DFT (r2SCAN) gives As on Ga's site with added H near the interface of Al2O3 on cation-terminated In0.5Ga0.5As(001) (9.3 Å into the In0.5Ga0.5As from interface 2, the lower cation-terminated (001) face of In0.5Ga0.5As against Al2O3) (remark: one site in one model; one charge is only metastable; the passivant doesn't stay bonded at the defect; the same calculation in HSE06 missed its lab check) a +1/0 CTL relative to the In$_{0.5}$Ga$_{0.5}$As VBM of 0.44 eV and a +1/-1 CTL relative to the In$_{0.5}$Ga$_{0.5}$As VBM of 0.44 eV.